Relaxed structures from a DFT study of these cases:
- interstitial N in OsAl (Pm-3m)
- off-center N on Al's site in OsAl (Pm-3m)
- interstitial N next to a vacancy of Os in OsAl (Pm-3m)
- the rearranged defect that replaces one Al with N in OsAl (Pm-3m)

They can include metastable forms and reference structures, such as a clean host or a free molecule. Learned potentials proposed many of the starting structures, and made any amorphous part.

A periodic cell (Al108NOs108), relaxed in r2SCAN:
217
Lattice="8.9941 8.9941 8.9941 -8.9941 8.9941 -8.9941 -8.9941 -8.9941 8.9941" pbc="T T T"
Al -8.994 5.994 -5.954
Al -5.997 5.997 -5.986
Al -5.994 8.994 -5.954
Os -10.495 4.494 -4.485
Os -7.493 4.494 -4.485
Os -4.494 7.493 -4.485
Os -4.494 10.495 -4.485
Os -7.469 7.469 -4.448
Al -11.993 2.999 -2.998
Al -8.994 2.995 -2.991
Al -5.995 2.999 -2.998
Al -8.994 5.982 -2.974
Al -5.98 5.98 -2.975
Al -2.999 5.995 -2.998
Al -5.982 8.994 -2.974
Al -2.995 8.994 -2.991
Al -2.999 11.993 -2.998
Os -10.496 1.496 -1.498
Os -7.492 1.496 -1.498
Os -10.496 4.487 -1.487
Os -7.492 4.487 -1.487
Os -4.494 4.494 -1.491
Os -7.488 7.488 -1.486
Os -4.487 7.492 -1.487
Os -1.496 7.492 -1.498
Os -4.487 10.496 -1.487
Os -1.496 10.496 -1.498
Al -12.001 0 0.003
Al -8.994 0 0.002
Al -5.987 0 0.003
Al -12 2.987 0.008
Al -8.994 2.99 0.004
Al -5.988 2.987 0.008
Al -2.997 2.997 -0.01
Al -8.994 5.991 0.005
Al -5.992 5.992 0.007
Al -2.987 5.988 0.008
Al 0 5.987 0.003
Al -5.991 8.994 0.005
Al -2.99 8.994 0.004
Al 0 8.994 0.002
Al -2.987 12 0.008
Al 0 12.001 0.003
Os -13.519 -1.494 1.499
Os -10.498 -1.495 1.499
Os -7.49 -1.495 1.499
Os -4.469 -1.494 1.499
N 0 0 1.499
Os -13.519 1.494 1.499
Os -10.498 1.495 1.499
Os -7.49 1.495 1.499
Os -4.469 1.494 1.499
Os -1.509 1.509 1.499
Os -10.495 4.49 1.499
Os -7.493 4.49 1.499
Os -4.494 4.494 1.499
Os -1.494 4.469 1.499
Os 1.494 4.469 1.499
Os -7.494 7.494 1.499
Os -4.49 7.493 1.499
Os -1.495 7.49 1.499
Os 1.495 7.49 1.499
Os -4.49 10.495 1.499
Os -1.495 10.498 1.499
Os 1.495 10.498 1.499
Os -1.494 13.519 1.499
Os 1.494 13.519 1.499
Al -12 -2.987 2.99
Al -8.994 -2.99 2.994
Al -5.988 -2.987 2.99
Al -2.997 -2.997 3.008
Al -12.001 0 2.995
Al -8.994 0 2.996
Al -5.987 0 2.995
Al -3.001 0 3.04
Al -12 2.987 2.99
Al -8.994 2.99 2.994
Al -5.988 2.987 2.99
Al -2.997 2.997 3.008
Al 0 3.001 3.04
Al 2.997 2.997 3.008
Al -8.994 5.991 2.993
Al -5.992 5.992 2.991
Al -2.987 5.988 2.99
Al 0 5.987 2.995
Al 2.987 5.988 2.99
Al -5.991 8.994 2.993
Al -2.99 8.994 2.994
Al 0 8.994 2.996
Al 2.99 8.994 2.994
Al -2.987 12 2.99
Al 0 12.001 2.995
Al 2.987 12 2.99
Al 0 0 3.33
Os -10.496 -1.496 4.496
Os -7.492 -1.496 4.496
Os -4.5 -1.501 4.509
Os -1.525 -1.525 4.546
Os -10.496 1.496 4.496
Os -7.492 1.496 4.496
Os -4.5 1.501 4.509
Os -1.525 1.525 4.546
Os 1.525 1.525 4.546
Os -10.496 4.487 4.485
Os -7.492 4.487 4.485
Os -4.494 4.494 4.489
Os -1.501 4.5 4.509
Os 1.501 4.5 4.509
Os -7.488 7.488 4.484
Os -4.487 7.492 4.485
Os -1.496 7.492 4.496
Os 1.496 7.492 4.496
Os -4.487 10.496 4.485
Os -1.496 10.496 4.496
Os 1.496 10.496 4.496
Al -8.994 -2.995 5.989
Al -5.995 -2.999 5.996
Al -3.014 -3.014 6.019
Al -8.994 0 5.996
Al -5.999 0 6.003
Al -3.012 0 6.02
Al 0 0 6.044
Al -8.994 2.995 5.989
Al -5.995 2.999 5.996
Al -3.014 3.014 6.019
Al 0 3.012 6.02
Al 3.014 3.014 6.019
Al -8.994 5.982 5.972
Al -5.98 5.98 5.973
Al -2.999 5.995 5.996
Al 0 5.999 6.003
Al 2.999 5.995 5.996
Al -5.982 8.994 5.972
Al -2.995 8.994 5.989
Al 0 8.994 5.996
Al 2.995 8.994 5.989
Os -7.469 7.469 7.446
Os -10.495 -4.494 7.483
Os -7.493 -4.494 7.483
Os -4.5 -4.5 7.503
Os -7.498 -1.502 7.496
Os -4.507 -1.502 7.507
Os -1.506 -1.506 7.508
Os -7.498 1.502 7.496
Os -4.507 1.502 7.507
Os -1.506 1.506 7.508
Os 1.506 1.506 7.508
Os -10.495 4.494 7.483
Os -7.493 4.494 7.483
Os -4.5 4.5 7.503
Os -1.502 4.507 7.507
Os 1.502 4.507 7.507
Os 4.5 4.5 7.503
Os -4.494 7.493 7.483
Os -1.502 7.498 7.496
Os 1.502 7.498 7.496
Os 4.494 7.493 7.483
Os -4.494 10.495 7.483
Os 4.494 10.495 7.483
Al -8.994 -5.994 8.952
Al -5.997 -5.997 8.984
Al -6.007 -3.006 9.002
Al -3.002 -3.002 9.001
Al -6.004 0 8.999
Al -3.003 0 8.999
Al 0 0 8.995
Al -6.007 3.006 9.002
Al -3.002 3.002 9.001
Al 0 3.003 8.999
Al 3.002 3.002 9.001
Al -8.994 5.994 8.952
Al -5.997 5.997 8.984
Al -3.006 6.007 9.002
Al 0 6.004 8.999
Al 3.006 6.007 9.002
Al 5.997 5.997 8.984
Al -5.994 8.994 8.952
Al 5.994 8.994 8.952
Os -7.485 -7.485 10.493
Os -4.5 -4.5 10.493
Os -4.504 -1.501 10.493
Os -1.5 -1.5 10.493
Os -4.504 1.501 10.493
Os -1.5 1.5 10.493
Os 1.5 1.5 10.493
Os -4.5 4.5 10.493
Os -1.501 4.504 10.493
Os 1.501 4.504 10.493
Os 4.5 4.5 10.493
Os -7.485 7.485 10.493
Os 7.485 7.485 10.493
Al -3.002 -3.002 11.985
Al -3.003 0 11.987
Al 0 0 11.991
Al -3.002 3.002 11.985
Al 0 3.003 11.987
Al 3.002 3.002 11.985
Os -4.5 -4.5 13.483
Os -4.507 -1.502 13.48
Os -1.506 -1.506 13.478
Os -4.507 1.502 13.48
Os -1.506 1.506 13.478
Os 1.506 1.506 13.478
Os -4.5 4.5 13.483
Os -1.502 4.507 13.48
Os 1.502 4.507 13.48
Os 4.5 4.5 13.483
Al 0 0 14.943
Al -3.014 -3.014 14.967
Al -3.012 0 14.966
Al -3.014 3.014 14.967
Al 0 3.012 14.966
Al 3.014 3.014 14.967
Os -1.525 -1.525 16.44
Os -1.525 1.525 16.44
Os 1.525 1.525 16.44
Al 0 0 17.657

A periodic cell (Al107NOs108), relaxed in r2SCAN:
216
Lattice="8.9941 8.9941 8.9941 -8.9941 8.9941 -8.9941 -8.9941 -8.9941 8.9941" pbc="T T T"
Al -5.999 6.001 -5.999
Al -6.01 9.016 -6.01
Os -4.49 4.496 -4.49
Os -7.492 7.498 -4.529
Os -4.504 7.501 -4.504
Os -4.506 10.491 -4.506
Al -11.991 3 -2.999
Al -5.998 3 -2.999
Al -2.978 2.985 -2.978
Al -8.994 6.005 -3.012
Al -6.002 6.002 -3.006
Al -3.003 6.008 -3.003
Al -8.994 8.987 -3.009
Al -6.005 8.991 -3.005
Al -3.002 8.992 -3.002
Al -3.016 11.973 -3.016
Os -13.492 1.511 -1.499
Os -10.499 1.5 -1.494
Os -7.489 1.5 -1.494
Os -4.496 1.511 -1.499
Os -1.452 1.493 -1.452
Os -10.49 4.501 -1.503
Os -7.498 4.501 -1.503
Os -4.497 4.501 -1.506
Os -1.505 4.509 -1.505
Os -10.491 7.495 -1.505
Os -7.497 7.495 -1.505
Os -4.504 7.498 -1.5
Os -1.501 7.494 -1.501
Os -4.505 10.485 -1.5
Os -1.504 10.489 -1.504
Os -4.494 13.487 -1.502
Os -1.529 13.465 -1.529
Os -1.443 16.541 -1.443
Al -14.966 0.032 0
Al -8.994 -0.001 0
Al -3.022 0.032 0
Al -11.991 3.01 0
Al -8.994 2.999 0
Al -5.997 3.01 0
Al -3 3.015 0
Al 0 3.05 0
Al -11.99 5.996 0
Al -8.994 6 0
Al -5.998 5.996 0
Al -3.005 6.001 0
Al 0 5.999 0
Al -6.006 8.993 0
Al -2.999 8.992 0
Al 0 8.994 0
Al -5.998 11.989 0
Al -3.008 11.978 0
Al 0 11.962 0
Al 0 14.677 0
Al -3.001 14.973 0
N 0 16.622 0
Os -1.443 16.541 1.443
Os 1.443 16.541 1.443
Os -13.523 -1.496 1.502
Os -4.465 -1.496 1.502
Os -13.492 1.511 1.499
Os -10.499 1.5 1.494
Os -7.489 1.5 1.494
Os -4.496 1.511 1.499
Os -1.452 1.493 1.452
Os 1.452 1.493 1.452
Os -10.49 4.501 1.503
Os -7.498 4.501 1.503
Os -4.497 4.501 1.506
Os -1.505 4.509 1.505
Os 1.505 4.509 1.505
Os -10.491 7.495 1.505
Os -7.497 7.495 1.505
Os -4.504 7.498 1.5
Os -1.501 7.494 1.501
Os 1.501 7.494 1.501
Os -4.505 10.485 1.501
Os -1.504 10.489 1.504
Os 1.504 10.489 1.504
Os -4.494 13.487 1.502
Os -1.529 13.465 1.529
Os 1.529 13.465 1.529
Al -12 -2.992 2.992
Al -5.988 -2.992 2.992
Al -2.995 -2.993 2.995
Al -11.999 -0.003 2.989
Al -8.994 -0.001 2.988
Al -5.989 -0.003 2.989
Al -2.984 0.022 2.984
Al 0 0.032 3.022
Al -11.991 3 2.999
Al -8.994 2.995 2.997
Al -5.998 3 2.999
Al -2.978 2.985 2.978
Al 0 3.015 3
Al 2.978 2.985 2.978
Al -8.994 6.005 3.012
Al -6.002 6.002 3.006
Al -3.003 6.008 3.003
Al 0 6.001 3.005
Al 3.003 6.008 3.003
Al -8.994 8.987 3.009
Al -6.005 8.991 3.005
Al -3.002 8.992 3.002
Al 0 8.992 2.999
Al 3.002 8.992 3.002
Al -3.016 11.973 3.016
Al 0 11.978 3.008
Al 3.016 11.973 3.016
Al 0 14.973 3.001
Os -10.5 -4.493 4.497
Os -7.488 -4.493 4.497
Os -4.504 -4.498 4.504
Os -10.494 -1.496 4.49
Os -7.494 -1.496 4.49
Os -4.49 -1.493 4.49
Os -1.502 -1.496 4.465
Os -10.495 1.491 4.49
Os -7.494 1.491 4.49
Os -4.488 1.497 4.488
Os -1.499 1.511 4.496
Os 1.499 1.511 4.496
Os -10.496 4.493 4.5
Os -7.492 4.493 4.5
Os -4.49 4.496 4.49
Os -1.506 4.501 4.497
Os 1.506 4.501 4.497
Os 4.49 4.496 4.49
Os -7.492 7.498 4.529
Os -4.504 7.501 4.504
Os -1.5 7.498 4.504
Os 1.5 7.498 4.504
Os 4.504 7.501 4.504
Os -4.506 10.491 4.506
Os -1.5 10.485 4.505
Os 1.501 10.485 4.505
Os 4.506 10.491 4.506
Os -1.502 13.487 4.494
Os 1.502 13.487 4.494
Al -8.994 -5.979 5.994
Al -6.016 -6.009 6.016
Al -8.994 -2.993 5.99
Al -5.991 -2.986 5.991
Al -2.992 -2.992 5.988
Al -8.994 -0.002 5.996
Al -5.992 -0.002 5.992
Al -2.989 -0.003 5.989
Al -8.994 2.984 5.986
Al -5.978 2.979 5.978
Al -2.999 3 5.998
Al 0 3.01 5.997
Al 2.999 3 5.998
Al -8.994 5.979 5.993
Al -5.999 6.001 5.999
Al -3.006 6.002 6.002
Al 0 5.996 5.998
Al 3.006 6.002 6.002
Al 5.999 6.001 5.999
Al -6.01 9.016 6.01
Al -3.005 8.991 6.005
Al 0 8.993 6.006
Al 3.005 8.991 6.005
Al 6.01 9.016 6.01
Al 0 11.989 5.998
Os -7.542 -7.501 7.542
Os -7.489 -4.485 7.489
Os -4.497 -4.493 7.488
Os -7.493 -1.5 7.493
Os -4.49 -1.496 7.494
Os -7.49 1.495 7.49
Os -4.49 1.491 7.494
Os -1.494 1.5 7.489
Os 1.494 1.5 7.489
Os -7.465 4.471 7.465
Os -4.5 4.493 7.492
Os -1.503 4.501 7.498
Os 1.503 4.501 7.498
Os -4.529 7.498 7.492
Os -1.505 7.495 7.497
Os 1.505 7.495 7.497
Os 4.529 7.498 7.492
Os -7.551 7.547 7.551
Al -5.994 -5.979 8.994
Al -5.99 -2.993 8.994
Al -5.996 -0.002 8.994
Al -2.988 -0.001 8.994
Al 0 -0.001 8.994
Al -5.986 2.984 8.994
Al -2.997 2.995 8.994
Al 0 2.999 8.994
Al -5.993 5.979 8.994
Al -3.012 6.005 8.994
Al 0 6 8.994
Al 3.012 6.005 8.994
Al -3.009 8.987 8.994
Al 3.009 8.987 8.994
Os -4.497 -4.493 10.5
Os -4.49 -1.496 10.494
Os -4.49 1.491 10.495
Os -1.494 1.5 10.499
Os 1.494 1.5 10.499
Os -4.5 4.493 10.496
Os -1.503 4.501 10.49
Os 1.503 4.501 10.49
Os -1.505 7.495 10.491
Os 1.505 7.495 10.491
Al -2.992 -2.992 12
Al -2.989 -0.003 11.999
Al -2.999 3 11.991
Al 0 3.01 11.991
Al 2.999 3 11.991
Al 0 5.996 11.99
Os -1.502 -1.496 13.523
Os -1.499 1.511 13.492
Os 1.499 1.511 13.492
Al 0 0.032 14.966

A periodic cell (Al107NOs108), relaxed in r2SCAN:
216
Lattice="8.9941 8.9941 8.9941 -8.9941 8.9941 -8.9941 -8.9941 -8.9941 8.9941" pbc="T T T"
Al -8.995 6.006 -6.002
Al -8.97 8.998 -5.959
Os -13.479 4.506 -4.505
Os -10.488 4.5 -4.502
Os -7.504 4.5 -4.498
Os -7.481 7.492 -4.503
Os -7.484 10.491 -4.498
Al -14.948 3.036 -3.026
Al -11.982 3.002 -3.001
Al -8.997 3 -3.002
Al -6.015 3.012 -3.011
Al -3.003 2.991 -2.992
Al -11.982 6.003 -3.004
Al -8.998 6.011 -3.006
Al -5.997 5.999 -2.999
Al -5.99 8.992 -2.996
Al -2.992 8.995 -2.993
Al -5.998 11.987 -2.998
Al -2.992 12.001 -2.993
Os -16.442 1.502 -1.502
Os -7.5 1.506 -1.504
Os -4.532 1.521 -1.517
Os -13.476 4.509 -1.499
Os -10.489 4.502 -1.501
Os -7.505 4.505 -1.501
Os -4.506 4.502 -1.504
Os -1.503 4.471 -1.494
Os -7.495 7.499 -1.496
Os -4.492 7.494 -1.495
Os -1.502 7.491 -1.495
Os -4.491 10.496 -1.497
Os -1.5 10.498 -1.497
Os -1.501 1.463 -1.449
Al -14.875 0.005 0.005
Al -11.982 0.014 0.014
Al -8.992 0.003 0.003
Al -6.028 -0.001 -0.001
Al -3.271 0.006 0.006
Al -14.962 3.01 0.015
Al -11.991 2.994 -0.009
Al -8.997 2.999 -0.001
Al -6.012 3.011 -0.003
Al -3.043 3.011 0.002
Al -8.998 6.005 0
Al -6.002 6.001 -0.002
Al -2.993 5.986 0.002
Al -0.007 5.988 -0.001
Al -5.994 8.998 0
Al -2.992 8.997 0
Al -0.006 8.996 0.003
Al -2.983 12.011 -0.006
Al -0.02 12 0.015
N -1.29 0.125 0.125
Os -16.442 -1.502 1.502
Os -7.5 -1.504 1.506
Os -4.532 -1.517 1.521
Os -1.501 -1.449 1.463
Os -16.515 1.45 1.45
Os -13.477 1.514 1.514
Os -10.491 1.505 1.505
Os -7.499 1.507 1.507
Os -4.538 1.529 1.529
Os -1.502 1.536 1.536
Os -13.482 4.5 1.503
Os -10.495 4.497 1.498
Os -7.504 4.503 1.495
Os -4.51 4.503 1.501
Os -1.508 4.471 1.507
Os -7.497 7.503 1.495
Os -4.493 7.495 1.491
Os -1.502 7.491 1.501
Os 1.496 7.491 1.496
Os -7.494 10.489 1.503
Os -4.489 10.502 1.495
Os -1.504 10.5 1.502
Os -1.502 13.526 1.502
Al -14.948 -3.026 3.036
Al -11.982 -3.001 3.002
Al -8.997 -3.002 3
Al -6.015 -3.011 3.012
Al -3.003 -2.992 2.991
Al -14.962 0.015 3.01
Al -11.991 -0.009 2.994
Al -8.997 -0.001 2.999
Al -6.012 -0.003 3.011
Al -3.043 0.002 3.011
Al -15.001 2.985 2.985
Al -11.981 3.005 3.005
Al -8.989 3.007 3.007
Al -6.021 3.022 3.022
Al -3.037 3.022 3.022
Al 0.034 2.993 2.993
Al -9.009 5.991 2.995
Al -5.987 5.987 2.988
Al -3 5.997 3
Al -0.004 5.986 2.987
Al -5.974 9.009 2.991
Al -3.002 8.987 3.001
Al 0 8.996 2.988
Al 2.99 8.994 2.991
Al -2.991 12.003 2.991
Al 0.006 12.011 2.975
Al 2.992 12.002 2.992
Os -7.481 7.491 4.446
Os -13.479 -4.505 4.506
Os -10.488 -4.502 4.5
Os -7.504 -4.498 4.5
Os -13.476 -1.499 4.509
Os -10.489 -1.501 4.502
Os -7.505 -1.501 4.505
Os -4.506 -1.504 4.502
Os -1.503 -1.494 4.471
Os -13.482 1.503 4.5
Os -10.495 1.498 4.497
Os -7.504 1.495 4.503
Os -4.51 1.501 4.503
Os -1.508 1.507 4.471
Os -13.504 4.482 4.482
Os -10.487 4.5 4.5
Os -7.496 4.516 4.516
Os -4.505 4.512 4.512
Os -1.494 4.494 4.494
Os 1.497 4.492 4.492
Os -10.486 7.475 4.543
Os -4.504 7.487 4.508
Os -1.49 7.495 4.49
Os 1.491 7.493 4.488
Os 4.481 7.494 4.486
Os -7.471 10.478 4.539
Os -4.484 10.497 4.492
Os -1.492 10.5 4.483
Os 1.492 10.497 4.486
Os 4.482 10.498 4.49
Al -8.969 8.969 5.94
Al -8.995 -6.002 6.006
Al -11.982 -3.004 6.003
Al -8.998 -3.006 6.011
Al -5.997 -2.999 5.999
Al -8.998 0 6.005
Al -6.002 -0.002 6.001
Al -2.993 0.002 5.986
Al -0.007 -0.001 5.988
Al -9.009 2.995 5.991
Al -5.987 2.988 5.987
Al -3 3 5.997
Al -0.004 2.987 5.986
Al -8.951 6.009 6.009
Al -6.012 6.016 6.016
Al -2.977 5.984 5.984
Al -0.001 5.991 5.991
Al 2.982 5.984 5.984
Al 5.949 5.96 5.96
Al -5.975 8.964 5.995
Al -2.982 9.005 5.977
Al 0 8.997 5.991
Al 2.983 8.992 5.988
Al 5.952 9.009 5.977
Os -7.481 -4.503 7.492
Os -7.495 -1.496 7.499
Os -4.492 -1.495 7.494
Os -1.502 -1.495 7.491
Os -7.497 1.495 7.503
Os -4.493 1.491 7.495
Os -1.502 1.501 7.491
Os 1.496 1.496 7.491
Os -7.481 4.446 7.491
Os -10.486 4.543 7.475
Os -4.504 4.508 7.487
Os -1.49 4.49 7.495
Os 1.491 4.488 7.493
Os 4.481 4.486 7.494
Os -4.438 7.488 7.488
Os -1.486 7.495 7.495
Os 1.486 7.489 7.489
Os 4.471 7.472 7.472
Os 7.458 7.476 7.476
Os -4.498 10.492 7.473
Os -1.494 10.494 7.491
Os -8.513 8.582 8.582
Al -8.97 -5.959 8.998
Al -5.99 -2.996 8.992
Al -2.992 -2.993 8.995
Al -5.994 0 8.998
Al -2.992 0 8.997
Al -0.006 0.003 8.996
Al -5.974 2.991 9.009
Al -3.002 3.001 8.987
Al 0 2.988 8.996
Al 2.99 2.991 8.994
Al -8.969 5.94 8.969
Al -5.975 5.995 8.964
Al -2.982 5.977 9.005
Al 0 5.991 8.997
Al 2.983 5.988 8.992
Al 5.952 5.977 9.009
Os -7.484 -4.498 10.491
Os -4.491 -1.497 10.496
Os -1.5 -1.497 10.498
Os -7.494 1.503 10.489
Os -4.489 1.495 10.502
Os -1.504 1.502 10.5
Os -7.471 4.539 10.478
Os -4.484 4.492 10.497
Os -1.492 4.483 10.5
Os 1.492 4.486 10.497
Os 4.482 4.49 10.498
Os -4.498 7.473 10.492
Os -1.494 7.491 10.494
Al -5.998 -2.998 11.987
Al -2.992 -2.993 12.001
Al -2.983 -0.006 12.011
Al -0.02 0.015 12
Al -2.991 2.991 12.003
Al 0.006 2.975 12.011
Al 2.992 2.992 12.002
Os -1.502 1.502 13.526

A periodic cell (Al108NOs107), relaxed in r2SCAN:
216
Lattice="8.9941 8.9941 8.9941 -8.9941 8.9941 -8.9941 -8.9941 -8.9941 8.9941" pbc="T T T"
Al -8.977 8.974 -8.972
Al -8.958 8.681 -6.032
Al -6.018 8.974 -6.013
Os -10.509 7.454 -4.481
Os -7.464 7.459 -4.487
Os -4.505 7.489 -4.496
Os -4.546 10.493 -4.521
Al -12.005 2.985 -2.985
Al -8.996 2.994 -2.992
Al -5.991 2.992 -2.993
Al -12.006 5.975 -2.984
Al -8.989 5.978 -2.992
Al -5.984 5.974 -2.986
Al -3.003 5.996 -2.993
Al -9 8.937 -2.992
Al -6.001 8.99 -2.996
Os -13.516 1.499 -1.475
Os -10.493 1.499 -1.492
Os -7.493 1.499 -1.494
Os -4.496 1.499 -1.498
Os -13.499 4.484 -1.492
Os -10.497 4.49 -1.493
Os -7.492 4.487 -1.491
Os -4.493 4.488 -1.494
Os -1.501 4.503 -1.492
Os -10.497 7.477 -1.493
Os -7.492 7.482 -1.495
Os -4.502 7.504 -1.503
Os -4.498 10.493 -1.501
Os -4.502 13.483 -1.503
Os -1.501 16.483 -1.492
Os -1.475 1.499 -1.45
Al -15.014 0.024 0.024
Al -11.993 -0.001 0.003
Al -8.994 0.003 0.007
Al -5.988 0.012 0.014
Al -3 -0.004 0.005
Al -11.993 2.999 0.003
Al -8.994 2.995 0.007
Al -5.988 2.986 0.014
Al -3 3.002 0.005
Al 0.017 3.018 0.022
Al -8.994 5.988 0.003
Al -5.994 5.996 -0.002
Al -3.01 6.018 -0.012
Al -6.01 9.006 -0.008
Al -3.003 9 -0.005
Al -3.003 11.986 -0.005
Al -3.01 14.969 -0.012
Os -13.511 -1.491 1.494
Os -10.493 -1.499 1.502
Os -7.492 -1.501 1.502
Os -13.476 1.499 1.511
Os -10.488 1.499 1.508
Os -7.496 1.499 1.504
Os -4.474 1.499 1.518
Os -1.507 1.499 1.531
Os -10.493 4.497 1.502
Os -7.492 4.499 1.502
Os -4.501 4.51 1.496
Os -1.509 4.533 1.468
Os -7.498 7.494 1.496
Os -4.505 7.505 1.496
Os -1.506 7.514 1.493
Os -4.502 10.493 1.497
Os -1.505 10.493 1.497
Os 1.5 10.493 1.498
Os -4.505 13.481 1.496
Os -1.506 13.473 1.493
Os -1.509 16.453 1.468
Al -8.995 -2.998 2.999
Al -3.004 -0.057 3.004
Al -11.997 -0.011 3.01
Al -8.994 -0.003 3.001
Al -5.992 -0.001 3.001
N -0.051 1.499 3.049
Al -11.997 3.009 3.01
Al -8.994 3.001 3.001
Al -5.992 2.999 3.001
Al 2.976 3.018 2.981
Al -3.004 3.055 3.004
Al 0.036 3.312 2.962
Al -8.995 5.996 2.999
Al -5.999 6.004 2.998
Al -3.004 6.015 2.993
Al -0.007 6.045 3.005
Al -6.003 8.998 2.998
Al -3.004 8.998 3
Al -0.003 9 3.001
Al -3.004 11.988 3
Al -0.003 11.986 3.001
Al -0.007 14.941 3.005
Al -3.004 14.972 2.993
Os -10.496 -4.491 4.501
Os -7.498 -4.497 4.497
Os -10.497 -1.505 4.5
Os -7.492 -1.502 4.5
Os -4.503 -1.517 4.501
Os -10.498 1.499 4.49
Os -7.493 1.499 4.496
Os -4.463 1.499 4.485
Os -1.509 1.499 4.507
Os 1.467 1.499 4.505
Os -10.497 4.503 4.5
Os -7.492 4.5 4.5
Os -4.503 4.515 4.501
Os -1.515 4.538 4.513
Os 1.53 4.533 4.507
Os 4.49 4.503 4.499
Os -10.496 7.489 4.501
Os -7.498 7.495 4.497
Os -4.504 7.503 4.501
Os -1.509 7.51 4.507
Os 1.505 7.514 4.504
Os -4.504 10.493 4.497
Os -1.506 10.493 4.504
Os 1.501 10.493 4.503
Os -1.509 13.476 4.507
Os 1.505 13.473 4.504
Al -11.972 -6.009 6.013
Al -9.006 -5.985 6.001
Al -5.999 -5.995 5.997
Al -8.988 -3.002 6.005
Al -6.003 -3.007 6.006
Al -12.01 0.013 5.976
Al -8.997 0.004 5.986
Al -5.985 0.009 5.983
Al -2.998 -0.021 5.996
Al -12.01 2.985 5.976
Al -8.997 2.994 5.986
Al -5.985 2.989 5.983
Al -2.998 3.019 5.996
Al 2.993 3.002 5.998
Al -0.006 3.055 6.002
Al -8.988 6 6.005
Al -6.003 6.005 6.006
Al -3.012 6.017 6.01
Al 0.005 6.015 6.002
Al 3.01 6.018 6.008
Al 5.991 5.996 6.001
Al -5.999 8.993 5.997
Al -3.011 9.007 6.009
Al -0.002 8.998 6.002
Al 3.003 9 6.001
Os -7.49 -4.505 7.515
Os -10.501 -1.485 7.48
Os -7.493 -1.48 7.485
Os -4.491 -1.491 7.489
Os -10.499 1.499 7.483
Os -7.494 1.499 7.484
Os -4.492 1.499 7.49
Os -1.487 1.499 7.461
Os 1.48 1.499 7.472
Os -10.501 4.483 7.48
Os -7.493 4.479 7.485
Os -4.491 4.489 7.489
Os -1.503 4.515 7.501
Os 1.502 4.51 7.499
Os -7.49 7.503 7.515
Os -4.505 7.508 7.503
Os -1.503 7.503 7.502
Os 1.502 7.505 7.503
Os 4.501 7.504 7.5
Al -6.02 -6.021 9.018
Al -9.005 -2.963 8.969
Al -5.966 -2.96 8.964
Al -3.008 -3.007 9.001
Al -8.997 0.008 8.987
Al -5.99 0.011 8.989
Al -2.985 0.009 8.983
Al -0.003 -0.001 8.99
Al -8.997 2.99 8.987
Al -5.99 2.987 8.989
Al -2.985 2.989 8.983
Al -0.003 2.999 8.99
Al 2.984 2.986 8.986
Al -9.005 5.961 8.969
Al -5.966 5.958 8.964
Al -3.008 6.005 9.001
Al 0 6.004 8.997
Al 3 5.996 8.992
Os -4.517 -4.505 10.488
Os -7.455 -4.402 10.453
Os -7.49 -1.471 10.488
Os -4.487 -1.48 10.491
Os -1.502 -1.502 10.49
Os -4.486 1.499 10.492
Os -1.498 1.499 10.491
Os 1.494 1.499 10.495
Os -7.49 4.469 10.488
Os -4.487 4.479 10.491
Os -1.502 4.5 10.49
Os 1.496 4.499 10.49
Os -7.455 7.4 10.453
Os 4.493 7.482 10.49
Al -5.971 -2.963 12.003
Al -3.007 -3.002 11.986
Al -5.989 0.008 11.995
Al -2.988 0.004 11.995
Al -0.003 -0.003 11.992
Al -5.989 2.99 11.995
Al -2.988 2.994 11.995
Al -0.003 3.001 11.992
Al 2.991 2.995 11.992
Al -5.971 5.961 12.003
Al -3.007 6 11.986
Al 2.995 5.988 11.992
Os -4.482 -1.485 13.499
Os -4.485 1.499 13.497
Os -1.492 1.499 13.496
Os 1.49 1.499 13.486
Os -4.482 4.483 13.499
Os 4.491 4.49 13.495
Al -2.978 0.013 15.008
Al -0.012 -0.011 14.995
Os 1.487 1.499 16.474
